DFT results

Crystal & Symmetry & Functional & Result \\
\hline
Sn$_2$InRh$_2$ & Pmmn, No. 59 & r²SCAN & density of electronic states at ε$_F$ 0.42 per eV per atom \\
Ru$_2$I$_5$Cl & Amm2, No. 38 & r2SCAN+rVV10 & absolute value of the nuclear quadrupole coupling constant of chlorine 39.5 MHz; highest nuclear quadrupole resonance frequency of chlorine 19.8 MHz \\
Al$_4$AgBa$_2$Ge$_3$ & P-4m2, No. 115 & r²SCAN & minimum Ag–Al interatomic distance 2.66 Å; minimum Al–Ge interatomic distance 2.66 Å; minimum Ba–Ag interatomic distance 3.50 Å \\
ScAg$_3$F$_7$ & Cm, No. 8 & r²SCAN & ΔH$_f$ -2.30 eV per atom \\